At the r²SCAN level, a random mixed crystal of Co2Mn0.75Nb0.25Ga [Fm-3m] shows an average Co–Mn nearest-neighbor distance of 2.48 Å and an average Co–Nb nearest-neighbor distance of 2.50 Å. According to r²SCAN, the (001) surface of alpha-Zn2V2O7 [C2/c] (ending in Zn over O, from the bulk band edges) has an ionization potential of 7.05 eV. At the DD-RSH-CAM level, a selenium vacancy in InAg2BSe4 [I-4] (remark: further charges may be stable) shows a trap level E_t − E_v (2+/0) of 0.67 eV and a trap depth E_c − E_t (2+/0) of 1.17 eV. According to r2SCAN+rVV10, NbV2S6 [C2/m] has a local magnetic moment on Nb of 0.09 μ_B and a local magnetic moment on V of 1.17 μ_B. According to r²SCAN, the copper–zinc anti-site defect pair in AlZn2CuS4 [I-42m] (charge: 0) has a close anti-site pair energy of 0.32 eV. According to r2SCAN+rVV10, Cd5SeS4 [R3m] has a hull distance of 7 meV/atom, a crystal binding energy relative to isolated atoms of 2.93 eV per atom and a calculated density of 4.98 g/cm^3. At the HSE level, migration of the silver interstitial in zinc-blende InP (singly positive) shows a 3D migration barrier of 0.48 eV. According to r2SCAN+rVV10, the (0001) surface of PdTe2 [P-3m1] (ending in Te over Pd) has a WF of 4.88 eV. At the r²SCAN level, a tungsten vacancy in 2H-WSe2 [P63/mmc] shows a trap level E_t − E_v (0/1-) of 0.32 eV, a trap level E_t − E_v (1-/2-) of 0.73 eV and a trap level E_t − E_v (2-/3-) of 1.19 eV. At the r²SCAN level, cadmium replacing gallium next to zinc replacing gallium in zinc-blende GaP [F-43m] shows a lowest energy found at a separation of 5.45 Å relative to the nearest-neighbor pair (charge state -2) of -0.12 eV. At the r2SCAN+rVV10 with HSE06 band edges level, N on Se's site in RbBSe3 [P21/c] (site 4e at 0.04 0.69 0.86, in the growth that favours it most) shows an energy of defect formation with the Fermi level at the gap centre of 2.63 eV. At the HSE level, zinc replacing aluminum next to a hydrogen interstitial defect in sapphire (Al2O3) (remark: shallow levels aren't counted) shows a highest thermodynamically stable charge state of 2 e and a lowest charge at which the defect is stable of -2 e.